Relaxed structures from a DFT study of H2O adsorbed on Al/Cu-terminated θ-CuAl2(101)

They can include metastable forms and reference structures, such as a clean host or a free molecule. Learned potentials proposed many of the starting structures, and made any amorphous part.

A slab (Al48Cu24H2O), relaxed in rev-vdW-DF2 with the first 30 atoms held:
75
Lattice="12.0884 0 0 -3.0221 11.6434 0 0 0 22.5" pbc="T T F"
Al 3.979 2.763 6
Al 10.023 2.763 6
Al 0.957 6.644 6
Al 7.001 6.644 6
Al -2.065 10.525 6
Al 3.979 10.525 6
Cu 0 1.254 6.348
Cu 6.044 1.254 6.348
Cu 3.022 5.135 6.348
Cu 9.066 5.135 6.348
Cu 0 9.016 6.348
Cu 6.044 9.016 6.348
Al 0.957 3.626 6.696
Al 7.001 3.626 6.696
Al 3.979 7.507 6.696
Al 10.023 7.507 6.696
Al 0.957 11.388 6.696
Al 7.001 11.388 6.696
Al 2.065 1.235 7.896
Al 8.11 1.235 7.896
Al -0.957 5.116 7.896
Al 5.088 5.116 7.896
Al 2.065 8.997 7.896
Al 8.11 8.997 7.896
Cu 3.022 3.607 8.244
Cu 9.066 3.607 8.244
Cu 0 7.488 8.244
Cu 6.044 7.488 8.244
Cu 3.022 11.369 8.244
Cu 9.066 11.369 8.244
Al 5.071 2.086 8.588
Al 11.123 2.077 8.601
Al 2.051 5.969 8.589
Al 8.092 5.965 8.591
Al -0.977 9.842 8.587
Al 5.077 9.848 8.591
Al 0.966 11.326 9.739
Al 0.965 3.58 9.755
Al 7.011 3.57 9.763
Al 3.995 7.447 9.762
Al 10.032 7.448 9.756
Al 7.018 11.327 9.76
Cu -0.023 5.928 10.137
Cu 3.015 9.804 10.146
Cu 9.057 9.804 10.147
Cu 9.07 2.047 10.151
Cu 3.008 2.061 10.167
Cu 6.036 5.92 10.154
Al 0.958 0.512 10.525
Al 7.052 0.476 10.501
Al 3.989 4.393 10.482
Al 10.046 4.369 10.512
Al 0.958 8.269 10.502
Al 7.015 8.251 10.512
Al 5.089 1.968 11.584
Al 2.008 5.904 11.615
Al -1.001 9.766 11.65
Al 11.145 2.017 11.679
Al 8.064 5.86 11.658
Al 5.061 9.762 11.651
Cu 3.043 0.429 11.999
Cu 9.118 0.439 12.04
Cu 0.045 4.313 12.033
Cu 3.048 8.197 12.032
Cu 9.094 8.179 12.034
Cu 6.033 4.29 12.059
Al 7.74 2.545 12.338
Al -1.352 6.388 12.347
Al 4.682 6.394 12.343
Al 1.664 10.294 12.334
Al 7.73 10.286 12.342
Al 1.839 2.68 12.377
H 3.857 3.572 13.709
O 2.916 3.363 13.969
H 2.538 4.209 14.299

A slab (Al48Cu24H2O), relaxed in rev-vdW-DF2 with the first 30 atoms held:
75
Lattice="12.0884 0 0 -3.0221 11.6434 0 0 0 22.5" pbc="T T F"
Al 3.979 2.763 6
Al 10.023 2.763 6
Al 0.957 6.644 6
Al 7.001 6.644 6
Al -2.065 10.525 6
Al 3.979 10.525 6
Cu 0 1.254 6.348
Cu 6.044 1.254 6.348
Cu 3.022 5.135 6.348
Cu 9.066 5.135 6.348
Cu 0 9.016 6.348
Cu 6.044 9.016 6.348
Al 0.957 3.626 6.696
Al 7.001 3.626 6.696
Al 3.979 7.507 6.696
Al 10.023 7.507 6.696
Al 0.957 11.388 6.696
Al 7.001 11.388 6.696
Al 2.065 1.235 7.896
Al 8.11 1.235 7.896
Al -0.957 5.116 7.896
Al 5.088 5.116 7.896
Al 2.065 8.997 7.896
Al 8.11 8.997 7.896
Cu 3.022 3.607 8.244
Cu 9.066 3.607 8.244
Cu 0 7.488 8.244
Cu 6.044 7.488 8.244
Cu 3.022 11.369 8.244
Cu 9.066 11.369 8.244
Al 5.073 2.088 8.588
Al 11.114 2.083 8.591
Al 2.045 5.961 8.587
Al 8.099 5.967 8.591
Al -0.965 9.84 8.602
Al 5.071 9.849 8.587
Al 3.988 7.445 9.739
Al 0.965 3.567 9.756
Al 7.017 3.566 9.762
Al 10.04 7.446 9.76
Al 0.966 11.342 9.756
Al 7.011 11.332 9.763
Cu 2.999 2.047 10.136
Cu -0.009 5.923 10.147
Cu 6.037 5.923 10.146
Cu 9.058 2.039 10.153
Cu 3.008 9.823 10.167
Cu 9.07 9.81 10.151
Al 0.979 0.488 10.512
Al 7.011 0.512 10.484
Al 3.979 4.389 10.501
Al 10.037 4.37 10.512
Al 7.052 8.238 10.5
Al 0.958 8.274 10.526
Al 5.031 2.024 11.614
Al 5.089 9.729 11.583
Al 11.085 1.978 11.658
Al 2.02 5.885 11.651
Al 8.083 5.88 11.651
Al -0.945 9.778 11.68
Cu 3.066 0.432 12.033
Cu 0.027 4.298 12.034
Cu 6.07 4.317 12.032
Cu 3.043 8.191 12
Cu 9.118 8.201 12.04
Cu 9.055 0.409 12.06
Al 1.669 2.507 12.347
Al 7.706 2.515 12.342
Al -1.337 6.405 12.342
Al 4.686 6.413 12.334
Al 7.739 10.307 12.338
Al 1.839 10.441 12.379
H 3.864 11.328 13.704
O 2.922 11.133 13.967
H 5.575 0.343 14.286

A slab (Al48Cu24H2O), relaxed in rev-vdW-DF2 with the first 30 atoms held:
75
Lattice="12.0884 0 0 -3.0221 11.6434 0 0 0 22.5" pbc="T T F"
Al 3.979 2.763 6
Al 10.023 2.763 6
Al 0.957 6.644 6
Al 7.001 6.644 6
Al -2.065 10.525 6
Al 3.979 10.525 6
Cu 0 1.254 6.348
Cu 6.044 1.254 6.348
Cu 3.022 5.135 6.348
Cu 9.066 5.135 6.348
Cu 0 9.016 6.348
Cu 6.044 9.016 6.348
Al 0.957 3.626 6.696
Al 7.001 3.626 6.696
Al 3.979 7.507 6.696
Al 10.023 7.507 6.696
Al 0.957 11.388 6.696
Al 7.001 11.388 6.696
Al 2.065 1.235 7.896
Al 8.11 1.235 7.896
Al -0.957 5.116 7.896
Al 5.088 5.116 7.896
Al 2.065 8.997 7.896
Al 8.11 8.997 7.896
Cu 3.022 3.607 8.244
Cu 9.066 3.607 8.244
Cu 0 7.488 8.244
Cu 6.044 7.488 8.244
Cu 3.022 11.369 8.244
Cu 9.066 11.369 8.244
Al 5.07 2.083 8.591
Al 11.117 2.088 8.589
Al 2.055 5.967 8.591
Al 8.089 5.961 8.587
Al -0.973 9.848 8.588
Al 5.079 9.84 8.601
Al 10.032 7.445 9.739
Al 0.973 3.566 9.762
Al 7.01 3.567 9.756
Al 3.996 7.446 9.76
Al 0.967 11.332 9.763
Al 7.009 11.342 9.756
Cu 9.043 2.047 10.137
Cu -0.007 5.923 10.146
Cu 6.035 5.923 10.147
Cu 3.014 2.039 10.154
Cu 3.026 9.81 10.151
Cu 9.053 9.823 10.167
Al 0.967 0.512 10.483
Al 7.024 0.488 10.512
Al 3.994 4.37 10.512
Al 10.024 4.388 10.502
Al 1.008 8.238 10.5
Al 7.002 8.274 10.526
Al 11.075 2.023 11.614
Al -0.955 9.73 11.585
Al 5.042 1.979 11.657
Al 2.039 5.881 11.651
Al 8.065 5.885 11.65
Al 5.1 9.779 11.68
Cu 9.112 0.432 12.034
Cu 0.026 4.316 12.032
Cu 6.072 4.298 12.034
Cu 3.074 8.201 12.04
Cu 9.087 8.192 12
Cu 3.012 0.409 12.059
Al 1.661 2.513 12.342
Al 7.714 2.507 12.347
Al -1.358 6.413 12.334
Al 4.708 6.406 12.342
Al 1.696 10.308 12.338
Al 7.884 10.443 12.378
H -2.185 11.336 13.707
O 8.963 11.131 13.968
H 11.609 0.334 14.296

A slab (Al48Cu24H2O), relaxed in rev-vdW-DF2 with the first 30 atoms held:
75
Lattice="12.0884 0 0 -3.0221 11.6434 0 0 0 22.5" pbc="T T F"
Al 3.979 2.763 6
Al 10.023 2.763 6
Al 0.957 6.644 6
Al 7.001 6.644 6
Al -2.065 10.525 6
Al 3.979 10.525 6
Cu 0 1.254 6.348
Cu 6.044 1.254 6.348
Cu 3.022 5.135 6.348
Cu 9.066 5.135 6.348
Cu 0 9.016 6.348
Cu 6.044 9.016 6.348
Al 0.957 3.626 6.696
Al 7.001 3.626 6.696
Al 3.979 7.507 6.696
Al 10.023 7.507 6.696
Al 0.957 11.388 6.696
Al 7.001 11.388 6.696
Al 2.065 1.235 7.896
Al 8.11 1.235 7.896
Al -0.957 5.116 7.896
Al 5.088 5.116 7.896
Al 2.065 8.997 7.896
Al 8.11 8.997 7.896
Cu 3.022 3.607 8.244
Cu 9.066 3.607 8.244
Cu 0 7.488 8.244
Cu 6.044 7.488 8.244
Cu 3.022 11.369 8.244
Cu 9.066 11.369 8.244
Al 5.068 2.072 8.598
Al 11.109 2.083 8.595
Al 2.047 5.963 8.588
Al 8.101 5.973 8.592
Al -0.973 9.846 8.589
Al 5.063 9.839 8.58
Al 6.99 3.597 9.71
Al 7.018 11.315 9.722
Al 0.966 3.566 9.756
Al 3.989 7.447 9.754
Al 10.04 7.447 9.764
Al 0.966 11.325 9.761
Cu -0.011 5.921 10.146
Cu 6.028 5.93 10.137
Cu 3.005 9.8 10.147
Cu 9.057 9.797 10.148
Cu 3.009 2.043 10.151
Cu 9.04 2.058 10.17
Al 0.974 0.483 10.506
Al 6.995 0.489 10.516
Al 3.983 4.384 10.497
Al 10.029 4.387 10.503
Al 7.014 8.239 10.51
Al 0.963 8.252 10.507
Al 11.101 1.989 11.628
Al 5.041 9.738 11.64
Al 5.048 2.015 11.66
Al 2.017 5.874 11.654
Al 8.045 5.853 11.682
Al -1.001 9.755 11.654
Cu 3.05 0.428 12.038
Cu 9.107 0.385 11.957
Cu 0.019 4.301 12.033
Cu 6.045 4.32 12.016
Cu 3.04 8.181 12.036
Cu 9.085 8.174 12.036
Al 1.668 2.52 12.343
Al 7.719 2.596 12.275
Al -1.363 6.387 12.345
Al 4.688 6.4 12.343
Al 1.659 10.272 12.341
Al 7.71 10.265 12.332
O 8.204 2.466 14.229
H 8.627 1.604 14.456
H 7.494 2.663 14.878
